Simulation summary

* HfCp2Cl2 adsorbed on bare β-Mo2N(001), coverage 0.69 per nm², intact: r2SCAN+rVV10 (remark: the surface is metastable, as it has a lower form; at best metastable, as a reacted form is lower in r2SCAN+rVV10) shortest Hf-Mo bond length between adsorbate and surface 3.44 Å, shortest C-Mo bond length between adsorbate and surface 2.55 Å, shortest Cl-Mo bond length between adsorbate and surface 2.46 Å, shortest H-Mo bond length between adsorbate and surface 2.10 Å, largest Δd(Hf-Cl) on adsorption 0.360 Å, largest Δd(Hf-C) on adsorption 0.076 Å